Computed values

[GGA-PBEsol] hexagonal TaC2 in No. 191, using the TaB2 cell parameters: density of states within about 0.2 eV of the Fermi level = 0.479 states/eV per atom, mean Fermi velocity = 7.956 10⁵ m/s, Drude plasma energy (mean over directions) = 10.10 eV, Drude plasma energy (in the basal plane) = 10.30 eV, Drude plasma energy (along c) = 9.695 eV, resistivity times mean free path, ρλ (mean over directions) = 4.342 10⁻¹⁶ Ω m²
[PET-OMAD-S (machine-learned potential)] NiAs-type PdTe, at 2 GPa (remark: without LO-TO splitting): top optical phonon = 197 cm-1